DFT results

Within DFT-r2SCAN, Sn in the Σ = 5 (310) symmetric tilt boundary of fcc Ir, tilt axis [001] (solute coverage 1.07 atoms/nm²) (remark: this method missed its lab check) is found to have a minimum segregation energy over all sites, relative to the most stable bulk Ir site (negative if bound) of -1.11 eV.